Relaxed structures from a DFT study of the gas-phase addition MoOCl4 + SiH3N(CH3)2 → Mo(N(CH3)2)(SiH3O)Cl4

They can include metastable forms and fragments. Learned potentials proposed many of the starting structures.

A free molecule (2 C, 4 Cl, 9 H, 1 Mo, 1 N, 1 O and 1 Si atoms, singlet), relaxed in ωB97X-D3(BJ):
19
pbc="F F F"
Mo -0.972 -0.55 0.654
C 1.592 -2.038 0.098
H 0.929 -2.899 0.241
H 2.255 -1.953 0.977
H 2.2 -2.178 -0.809
N 0.812 -0.809 -0.019
C 1.548 0.28 -0.674
H 1.097 0.487 -1.658
H 1.475 1.188 -0.056
H 2.603 0.003 -0.805
Cl -3.147 -0.361 1.453
Cl -1.667 -2.397 -0.513
Cl -0.402 -1.801 2.499
Cl -0.298 1.285 2.03
O -1.239 0.782 -0.543
Si -1.623 2.429 -0.669
H -0.367 3.2 -0.542
H -2.179 2.573 -2.034
H -2.616 2.759 0.37

The reactants' complex (2 C, 4 Cl, 9 H, 1 Mo, 1 N, 1 O and 1 Si atoms, singlet), relaxed in ωB97X-D3(BJ):
19
pbc="F F F"
Mo 0.999 1.735 0.091
Cl 2.055 3.7 -0.012
Cl 2.773 0.568 0.991
Cl 1.896 0.92 -1.972
Cl -0.785 2.536 -1.11
O 0.294 1.827 1.581
C -0.697 -0.681 -1.384
H -1.222 0.144 -1.882
H 0.177 -0.952 -1.985
H -1.375 -1.546 -1.302
N -0.273 -0.257 -0.021
C -1.501 -0.094 0.805
H -2.11 -1.011 0.757
H -1.234 0.107 1.849
H -2.092 0.748 0.42
Si 0.646 -1.651 0.67
H 1.828 -1.921 -0.165
H -0.304 -2.793 0.576
H 0.927 -1.378 2.091

A free molecule (2 C, 4 Cl, 9 H, 1 Mo, 1 N, 1 O and 1 Si atoms, singlet), relaxed in ωB97X-V:
19
pbc="F F F"
Mo -0.942 -0.526 0.656
C 1.584 -2.054 0.099
H 0.908 -2.908 0.231
H 2.249 -1.988 0.979
H 2.193 -2.195 -0.809
N 0.827 -0.814 -0.008
C 1.561 0.274 -0.658
H 1.101 0.496 -1.637
H 1.508 1.179 -0.029
H 2.612 -0.013 -0.806
Cl -3.129 -0.341 1.455
Cl -1.657 -2.354 -0.549
Cl -0.4 -1.81 2.5
Cl -0.254 1.294 2.046
O -1.212 0.803 -0.54
Si -1.654 2.432 -0.682
H -0.421 3.242 -0.563
H -2.22 2.547 -2.047
H -2.653 2.737 0.362
